First-principles data

MACE-MPA-0+D3(BJ) (machine-learned potential) run on In4Se3S (space group P3m1), +1% [1-100] uniaxial strain, lateral dimensions fixed finished: energy relative to the unstrained cell = 0.637 meV/atom, uniaxial stress, positive in tension = 0.687 GPa
Tersoff (force field) run on GeSi3 (space group P3m1), +2.4% biaxial strain parallel to (0001), zero out-of-plane strain finished: energy relative to the unstrained cell = 16.18 meV/atom, mean in-plane stress, positive in tension = 4.977 GPa
PBE run on Ge2Sb2Te5 (space group Cm), +3% [001] uniaxial strain finished: energy relative to the unstrained cell = 3.995 meV/atom, uniaxial stress, positive in tension = 1.224 GPa
PBE run on cubic LaAlO3 (space group Pm-3m), +3% uniaxial strain along [001], other dimensions held finished: energy relative to the unstrained cell = 8.948 meV/atom, uniaxial stress, positive in tension = 8.633 GPa